| Compound | System | Method | Average AIM (Bader) charge of Ga [e] | Average AIM (Bader) charge of Hf [e] | Average AIM (Bader) charge of Zr [e] | Average AIM (Bader) charge of O [e] |
|---|---|---|---|---|---|---|
| Hf0.5Zr0.5O2 (polar orthorhombic Pca2₁) doped with Ga on 6.25% of the cation sublattice and charge-balanced by vacancies on 1.56% of O sites | film orientation (111), 0% biaxial strain, Hf15Zr15Ga2O63 simulation cell, one quasi-random structure | r2SCAN+rVV10 | 2.01 | 2.73 | 2.69 | -1.35 |